Computed values

Al2Au8Mg (P-1, #2) was studied in r²SCAN, where its gold 5d density of states at the Fermi energy per eV per gold atom equals 0.057 and its aluminum 3p density of states at the Fermi energy per eV per aluminum atom equals 0.30.
Within r²SCAN, Ir3Mo2Rh3 (Amm2, #38) is found to have a molybdenum 4d density of states at the Fermi energy per eV per molybdenum atom of 0.69, a rhodium 4d density of states at the Fermi energy per eV per rhodium atom of 0.70 and an iridium 5d density of states at the Fermi energy per eV per iridium atom of 0.52.
SbTmZr (I4/mmm, #139) was studied in r²SCAN, where its thulium 5d density of states at the Fermi energy per eV per thulium atom equals 1.20, its zirconium 4d density of states at the Fermi energy per eV per zirconium atom equals 1.17, its antimony 5s density of states at the Fermi energy per eV per antimony atom equals 0.011 and its antimony 5p density of states at the Fermi energy per eV per antimony atom equals 0.096.
Hf3Ni2Zn3 (P-62m) was studied in r²SCAN, where its hafnium 5d density of states at the Fermi energy per eV per hafnium atom equals 1.17, its nickel 3d density of states at the Fermi energy per eV per nickel atom equals 0.42 and its zinc 3d density of states at the Fermi energy per eV per zinc atom equals 0.020.
Within r²SCAN, YCuAs2 (P4/nmm) is found to have an yttrium 4d density of states at the Fermi energy per eV per yttrium atom of 0.15, a copper 3d density of states at the Fermi energy per eV per copper atom of 0.10, an arsenic 4s density of states at the Fermi energy per eV per arsenic atom of 0.024 and an arsenic 4p density of states at the Fermi energy per eV per arsenic atom of 0.25.
Within r²SCAN, Al3Ge4Tb2 (Cmce, #64) is found to have a terbium 5d density of states at the Fermi energy per eV per terbium atom of 0.34, an aluminum 3p density of states at the Fermi energy per eV per aluminum atom of 0.10, a germanium 4s density of states at the Fermi energy per eV per germanium atom of 0.033 and a germanium 4p density of states at the Fermi energy per eV per germanium atom of 0.14.
Within r²SCAN, AuZn5 (Cm, #8) is found to have a gold 5d density of states at the Fermi energy per eV per gold atom of 0.040 and a zinc 3d density of states at the Fermi energy per eV per zinc atom of 0.004.
ORhSbY (P4/nmm, #129) was studied in r²SCAN, where its yttrium 4d density of states at the Fermi energy per eV per yttrium atom equals 0.19, its rhodium 4d density of states at the Fermi energy per eV per rhodium atom equals 0.87, its antimony 5s density of states at the Fermi energy per eV per antimony atom equals 0.005, its antimony 5p density of states at the Fermi energy per eV per antimony atom equals 0.50 and its oxygen 2p density of states at the Fermi energy per eV per oxygen atom equals 0.049.
AlGeNi14 (P4/mmm, #123) was studied in r²SCAN, where its nickel 3d density of states at the Fermi energy per eV per nickel atom equals 1.19, its aluminum 3p density of states at the Fermi energy per eV per aluminum atom equals 0.18, its germanium 4s density of states at the Fermi energy per eV per germanium atom equals 0.046 and its germanium 4p density of states at the Fermi energy per eV per germanium atom equals 0.24.
Within r²SCAN, Hf2VS4 (C2/m) is found to have a hafnium 5d density of states at the Fermi energy per eV per hafnium atom of 0.67, a vanadium 3d density of states at the Fermi energy per eV per vanadium atom of 0.49 and a sulfur 3p density of states at the Fermi energy per eV per sulfur atom of 0.079.
Within r²SCAN, Ag2BaCa4 (P2_1/m, #11) is found to have a barium 5d density of states at the Fermi energy per eV per barium atom of 1.17, a calcium 3d density of states at the Fermi energy per eV per calcium atom of 0.63 and a silver 4d density of states at the Fermi energy per eV per silver atom of 0.032.
Within r²SCAN, As2AuCuSr2 (P-6m2, #187) is found to have a strontium 4d density of states at the Fermi energy per eV per strontium atom of 0.017, a copper 3d density of states at the Fermi energy per eV per copper atom of 0.003, a gold 5d density of states at the Fermi energy per eV per gold atom of 0.013, an arsenic 4s density of states at the Fermi energy per eV per arsenic atom of 0.00 and an arsenic 4p density of states at the Fermi energy per eV per arsenic atom of 0.025.
Within r²SCAN, Ti4SnSbN2 (P-6m2) is found to have a titanium 3d density of states at the Fermi energy per eV per titanium atom of 0.99, a tin 5s density of states at the Fermi energy per eV per tin atom of 0.037, a tin 5p density of states at the Fermi energy per eV per tin atom of 0.24, an antimony 5s density of states at the Fermi energy per eV per antimony atom of 0.016, an antimony 5p density of states at the Fermi energy per eV per antimony atom of 0.52 and a nitrogen 2p density of states at the Fermi energy per eV per nitrogen atom of 0.071.
Within r²SCAN, In2Mg2Ni3 (R3m, #160) is found to have a nickel 3d density of states at the Fermi energy per eV per nickel atom of 0.37, an indium 5s density of states at the Fermi energy per eV per indium atom of 0.051 and an indium 5p density of states at the Fermi energy per eV per indium atom of 0.39.
TaFeP2 (Pnma) was studied in r²SCAN, where its tantalum 5d density of states at the Fermi energy per eV per tantalum atom equals 0.45, its iron 3d density of states at the Fermi energy per eV per iron atom equals 0.85 and its phosphorus 3p density of states at the Fermi energy per eV per phosphorus atom equals 0.11.
Within r²SCAN, CrRh2Ir (Ama2) is found to have a chromium 3d density of states at the Fermi energy per eV per chromium atom of 1.05, a rhodium 4d density of states at the Fermi energy per eV per rhodium atom of 0.86 and an iridium 5d density of states at the Fermi energy per eV per iridium atom of 0.69.